LaCoSi (P4/nmm), (001) surface, ending in La over Si by r2SCAN+rVV10 -> tensile surface stress averaged over directions 1.0 N/m
TiP-type AsZr(0001) surface, outermost layer a half layer of As, subsurface Zr by r2SCAN meta-GGA -> tensile surface stress averaged over directions 1.0 N/m